With HSE06, we obtain for a two-dimensional structure of ordered W0.5Mo0.5S0.5Se1.5 (P21/m) (2 ML) an ionization potential of 5.30 eV.
With HSE06, we obtain for the (100) surface of K5AuI4 (I4/mmm) (9.8 Å film) an ionization potential of 5.23 eV.
With PBEsol, we obtain for the (110) surface of Sb2OS2 (Cmc21) (14.8 Å film) an ionization potential of 5.66 eV.
With HSEsol, we obtain for a thin (110)-oriented layer of BaPdS2 (roughly 11 Å in thickness, outermost Ba sites occupied by Ca) an ionization potential of 5.11 eV.
Calculations on the (010) surface of Li5ReN4 (Pmmn) (10.0 Å film) with MS-PBEl yield an ionization potential of 3.97 eV.
Calculations on the (11-20) face of KNCO (R3m) (12.5 Å thick film) with HISS yield an ionization potential of 7.12 eV.
With rMS-RPBEl, we obtain for the (100) surface of LaY4As5 (C2/m) (11.9 Å film) an ionization potential of 3.77 eV.
Calculations on the (110) surface of RbIn4I5 (I4/m) (7.7 Å film) with LDA yield an ionization potential of 5.26 eV.
With r2SCAN, we obtain for the (010) surface of Y2CrMnO6 (P21/c) (11.3 Å film) (remark: not the ground state) an ionization potential of 4.63 eV.
With GAM, we obtain for the (110) face of Ca2CdAs2 (Cmc21) (12.4 Å thick film) an ionization potential of 3.25 eV.
Calculations on the (110) face of ordered MgSe0.5Te0.5 (I-42d) (13.1 Å thick film) with HISS yield an ionization potential of 6.79 eV.
Calculations on the (010) face of InSb2Se (P-1) (13.9 Å thick film) with PBEsol (remark: doubtful: the cells may differ in a second way, such as a distortion that only some of them made, so their differences needn't come from the stated change) yield an ionization potential of 4.79 eV.
Calculations on a thin (010)-oriented layer of Pb3Sn2Se5 (≈9-Å-thick layer, film plane {100} in the underlying cubic frame) with PBEsol yield an ionization potential of 4.28 eV.
Calculations on the (100) face of ordered Sr0.5Ca0.5Te2 (P4/nbm) (6.8 Å thick film) with N12 yield an ionization potential of 4.92 eV.
With PBEsol+D3, we obtain for the (11-20) face of ordered Ga0.5Al0.5P0.5As0.5 (P3m1) (7.8 Å thick film) an ionization potential of 5.52 eV.
Calculations on the (100) face of YBiSe (P4/nmm) (8.4 Å thick film) with PBEsol yield an ionization potential of 4.58 eV.